a free-standing (110) film of 8 cation layers cut from polar orthorhombic (Pca21) HfO2, polar axis c, with 4 H2O taken up on each face per 36 Å² cell; r2SCAN+rVV10 (remark: not checked against measurements); bulk-referenced out-of-plane strain between cation planes 1 and 2 (labeled from the surface, two-face average): 1.4 %; bulk-referenced out-of-plane strain between cation planes 2 and 3 (labeled from the surface, two-face average): -1.1 %; bulk-referenced out-of-plane strain between cation planes 3 and 4 (labeled from the surface, two-face average): 1.3 %; bulk-referenced out-of-plane strain between cation planes 4 and 5 (labeled from the surface, two-face average): -0.7 %